First-principles data

compound  space group  case  functional  remark  result
La5TlS4  I4/m  -  r²SCAN  -  ΔH_f -2.0 eV per atom
Pd8Zn2As(001) surface  Immm  6.6 Å film  r²SCAN  -  γ_surf 1.4 J/m²
sodium titanium disulfide (NaTiS2)  -  (11-20)-oriented film, about 10 Å thick, with Li for the outermost Na  r²SCAN  -  largest local magnetic moment (spin contribution) 0.725 μB
InMnF3(100) surface  Ama2  4.1 Å film  PBEsol+DMFT  not the ground state  largest long-lived d-shell local moment in the paramagnetic state 4.902 μB; max. d-shell μ_inst 4.912 μB
yttrium orthoniobate (YNbO4)  P2/c  -  r²SCAN  -  directional harmonic mean hole mass ⟨1/m_h*⟩⁻¹ 1.776 m₀
tantalum dihydride (TaH2)  Fm-3m  (111)-oriented surface, 5.2 Å film  GGA-PBEsol  -  density of states N(E) averaged over approximately E_F ± 0.2 eV 0.552 states/eV per atom
W2P3  C2/m  -  PET-OMAD-S (machine-learned potential)  -  G_VRH 95.20 GPa; Young's modulus E in the Hill approximation 235.0 GPa; polycrystalline Poisson's ratio ν (Hill average) 0.234; longitudinal wave velocity of the polycrystalline aggregate 5.223 km s⁻¹; transverse acoustic velocity v_T in polycrystalline form 3.078 km s⁻¹; Debye temperature derived from elastic moduli 409.7 K
Ba2CaSnSe4  P2/m  point defect In_Sn, 1 in 4  r²SCAN  -  substitutional energy 0.2 eV
In2AlN2P(010) surface  Imm2  7.5 Å film  LDA  doubtful: it includes the strain energy of another functional's geometry  γ_surf 0.6 J/m²
two-layer pseudowollastonite (monocalcium silicate)  -  point defect Sb_Ca (site 2 of 2), 1 in 6  GGA-PBEsol  -  net spin magnetic moment per cell 1 μB; largest local magnetic moment (spin contribution) 0.169 μB
YPt2Cu2(100) surface  I4/mmm  5.6 Å film  vdW-DF-C09  doubtful: it includes the strain energy of another functional's geometry  γ_surf 2.0 J/m²
InAlS2Se  Cmc21  atomically thin sheet, 1 layer  GW (G0W0@PBE)  -  calculated energy band gap 3.6 eV